Calculations on BaSrZr2O6 in Amm2 (+0.75% uniaxial strain along [010]) with MACE-MPA-0 (machine-learned potential) yield an energy relative to the unstrained cell of 0.529 meV/atom and a uniaxial stress, positive in tension of 1.492 GPa.
Calculations on triclinic NaMnO2 in P-1, No. 2 (uniaxial strain ε = -0.5% along [001]) with GGA-PBE yield a longest distance from O to its first shell of neighbours of 1.926 Å and a mean transverse strain of 0.116 %.
Calculations on orthorhombic SnGeSi2O8 in Immm, No. 71 with GGA-PBE yield a hole mass (harmonic mean over directions) of 1.498 m_e.
Calculations on rhombohedral LaYAl2S6 in R32, No. 155 with SevenNet-l3i5 (machine-learned potential) yield a lowest optical phonon at the zone centre (negative if imaginary) of -123.1 cm⁻¹.
With LDA, we obtain for tetragonal YOCl a static dielectric constant of 15.
Calculations on rhombohedral VCr2AlO6 in R3, No. 146 with GGA-PBE (remark: not the ground state) yield a volume of 10 Å³/atom.
With GGA-PBEsol, we obtain for Ag6TeSe5 in P3m1 (+0.75% uniaxial strain along [0001]) a volume of 25 Å³/atom.
Calculations on trigonal MgZnTe2 in P3m1, No. 156 with GGA-PBE yield a density of 4.476 g/cm³, a mean distance to the nearest neighbour of 2.725 Å, a lattice constant a of 4.472 Å, a lattice constant c of 14.77 Å and a mean distance from the Te site to its 4 nearest neighbours of 2.750 Å.
Calculations on Ga2Al3BSb6 in P3m1 with PET-OMAD-S (machine-learned potential) yield an elastic constant C44 of 24.70 GPa, a Poisson's ratio (Hill average) of 0.271, a Vickers hardness (empirical estimate) of 4.361 GPa, a longitudinal speed of sound in a polycrystal of 4.318 km/s, a transverse speed of sound in a polycrystal of 2.419 km/s and an elastic Debye temperature of 267.3 K.
Calculations on tetragonal AgIn3 in P4/mmm, No. 123 with r²SCAN yield a mean Fermi velocity of 10.51 10⁵ m/s.
Calculations on rhombohedral CdZnTe2 in R-3m, No. 166 with vdW-DF-cx yield a volume of 26 Å³/atom.
Calculations on a two-dimensional structure of PtTe2 with PET-OMAD-S+D3(BJ) (machine-learned potential) yield a mean in-plane Young's modulus of the sheet of 39.77 N/m.